Simulation summary

r²SCAN gives the fcc Cu(111) / about 10 Å of melt-quenched W2C / fcc Cu(111) junction (the lowest in energy of 3 small samples, listed from the bottom up, close-packed rows parallel, the two leads twinned) (remark: this method missed its lab check; a learned potential made the glass) a rigid work of separation (at the weakest rigid cut) of 3.12 J/m², a relaxed work of separation (at the weakest rigid cut) of 2.85 J/m², a rigid work of separation (between the lower Cu and the W2C) of 3.24 J/m² and a rigid work of separation (between the W2C and the upper Cu) of 3.34 J/m².
r²SCAN predicts that the CsCl-type RuAl(110) / about 5 Å of melt-quenched TaN / CsCl-type RuAl(110) junction (the lowest in energy of 3 small samples, listed from the bottom up, close-packed rows parallel) (remark: this method missed its lab check; a learned potential made the glass; the film has reacted with the leads; it has moments that may be an artifact) has a rigid work of separation (at the weakest rigid cut) of 4.44 J/m², a relaxed work of separation (at the weakest rigid cut) of 3.50 J/m², a rigid work of separation (between the lower RuAl and the TaN) of 4.44 J/m² and a rigid work of separation (between the TaN and the upper RuAl) of 4.79 J/m².
PBEsol predicts that the fcc Cu(111) / about 10 Å of melt-quenched W2N / fcc Cu(111) junction (the lowest in energy of 3 small samples, listed from the bottom up, close-packed rows parallel, the two leads twinned) (remark: the same calculation in r2SCAN missed its lab check; a learned potential made the glass) has a rigid work of separation (at the weakest rigid cut) of 3.23 J/m², a relaxed work of separation (at the weakest rigid cut) of 3.13 J/m², a rigid work of separation (between the lower Cu and the W2N) of 3.46 J/m² and a rigid work of separation (between the W2N and the upper Cu) of 3.51 J/m².
r²SCAN predicts that the fcc Cu(111) / about 10 Å of melt-quenched Ta / fcc Cu(111) junction (energy minimum of 3 small configurations, bottom-up stacking, close-packed rows parallel, lead orientations aligned) (remark: this method missed its lab check; a learned potential made the glass; the film is partly ordered) has a rigid work of separation (at the weakest rigid cut) of 2.92 J/m², a relaxed work of separation (at the weakest rigid cut) of 2.68 J/m², a rigid work of separation (between the lower Cu and the Ta) of 3.72 J/m² and a rigid work of separation (between the Ta and the upper Cu) of 3.86 J/m².
PBEsol predicts that the bcc Mo(110) / about 10 Å of melt-quenched W2B / bcc Mo(110) junction (the lowest in energy of 3 small samples, listed from the bottom up, close-packed rows parallel) (remark: the same calculation in r2SCAN missed its lab check; a learned potential made the glass) has a rigid work of separation (at the weakest rigid cut) of 6.22 J/m², a relaxed work of separation (at the weakest rigid cut) of 5.82 J/m², a rigid work of separation (between the lower Mo and the W2B) of 6.18 J/m² and a rigid work of separation (between the W2B and the upper Mo) of 6.89 J/m².
PBEsol predicts that the hcp Ru(0001) / about 10 Å of melt-quenched Ta / hcp Ru(0001) junction (ground state among 3 small samples only, first-named layer at the bottom, close-packed rows parallel across the stack) (remark: the same calculation in r2SCAN missed its lab check; a learned potential made the glass) has a rigid work of separation (at the weakest rigid cut) of 5.57 J/m², a rigid work of separation (between the lower Ru and the Ta) of 5.90 J/m² and a rigid work of separation (between the Ta and the upper Ru) of 5.86 J/m².
r²SCAN predicts that (311) cleavage of CaF₂ in Fm3̄m (fluorite structure, corrugated cleavage with faces interlocking by 0.82 Å, both F-terminated) (remark: not checked against measurements; this cut was chosen for its relaxed work, and a flat one may break fewer bonds) has a rigid work of separation (both faces together, unrelaxed) of 2.15 J/m², a peak traction (in rigid separation) of 14.8 GPa, an opening at the peak traction of 0.53 Å and a rigid work of separation per broken bond of 0.22 eV.
r²SCAN gives the fcc Ir(111) / about 10 Å of melt-quenched TaN / fcc Ir(111) junction (mean of 3 small samples, listed from the bottom up, close-packed rows parallel, the two leads aligned) (remark: this method missed its lab check; a learned potential made the glass; the film is partly ordered) a rigid work of separation (at the weakest rigid cut) of 3.83 J/m² and a relaxed work of separation (at the weakest rigid cut) of 3.61 J/m².
RPBE gives the CsCl-type RuAl(110) / about 5 Å of melt-quenched TiN / CsCl-type RuAl(110) junction (ground state among 3 small samples only, first-named layer at the bottom, close-packed rows parallel across the stack) (remark: the same calculation in r2SCAN missed its lab check; a learned potential made the glass; the film has reacted with the leads) a rigid work of separation (at the weakest rigid cut) of 3.02 J/m², a relaxed work of separation (at the weakest rigid cut) of 1.80 J/m², a rigid work of separation (between the lower RuAl and the TiN) of 3.02 J/m² and a rigid work of separation (between the TiN and the upper RuAl) of 3.32 J/m².
PBEsol predicts that fcc Rh(111) leads across roughly 10 Å of liquid-quenched TaN (lowest-energy one of 3 small samples, layers from the bottom up, close-packed rows in parallel, electrodes twinned) (remark: the same calculation in r2SCAN missed its lab check; a learned potential made the glass; the film is partly ordered) has a rigid work of separation (at the weakest rigid cut) of 3.93 J/m², a relaxed work of separation (at the weakest rigid cut) of 3.83 J/m², a rigid work of separation (between the lower Rh and the TaN) of 5.79 J/m² and a rigid work of separation (between the TaN and the upper Rh) of 6.46 J/m².
RPBE predicts that the bcc W(110) / about 10 Å of melt-quenched Ta2N / bcc W(110) junction (the lowest in energy of 3 small samples, listed from the bottom up, close-packed rows parallel) (remark: the same calculation in r2SCAN missed its lab check; a learned potential made the glass; the film is partly ordered) has a rigid work of separation (at the weakest rigid cut) of 4.48 J/m², a relaxed work of separation (at the weakest rigid cut) of 3.30 J/m², a rigid work of separation (between the lower W and the Ta2N) of 5.31 J/m² and a rigid work of separation (between the Ta2N and the upper W) of 5.05 J/m².
r2SCAN+rVV10 on r2SCAN geometries predicts that (101̄0) cleavage of Zn in P6₃/mmc (split where the atomic layer spacing is 1.51 Å) (remark: not checked against measurements) has a rigid work of separation (both faces together, unrelaxed) of 2.48 J/m² and a peak traction (in rigid separation, estimated at r2SCAN's peak opening) of 17.0 GPa.
r²SCAN predicts that (110) cleavage of NbC in Fm3̄m (interlayer spacing 1.58 Å at the cut, mixed Nb/C termination on both faces) (remark: not checked against measurements; r2SCAN probably overstates the clean faces' magnetism) has a rigid work of separation (both faces together, unrelaxed) of 7.35 J/m², a peak traction (in rigid separation) of 48.3 GPa, an opening at the peak traction of 0.6 Å and a rigid work of separation per broken bond of 1.63 eV.
r²SCAN predicts that (111) cleavage of ZrC in Fm3̄m (cleaved between atomic layers 1.36 Å apart, one surface Zr-terminated and the other C-terminated) (remark: not checked against measurements; the electronic state may change as the cut opens; r2SCAN probably overstates the clean faces' magnetism) has a rigid work of separation (both faces together, unrelaxed) of 10.95 J/m², an opening at the peak traction of 0.73 Å and a rigid work of separation per broken bond of 2.19 eV.
RPBE predicts that the bcc tungsten (110) junction with an approximately 10 Å thick melt-quenched TaN film at the interface (ground state among 3 small samples only, first-named layer at the bottom, close-packed rows parallel across the stack) (remark: the same calculation in r2SCAN missed its lab check; a learned potential made the glass) has a rigid work of separation (at the weakest rigid cut) of 4.33 J/m², a relaxed work of separation (at the weakest rigid cut) of 2.61 J/m², a rigid work of separation (between the lower W and the TaN) of 4.89 J/m² and a rigid work of separation (between the TaN and the upper W) of 4.88 J/m².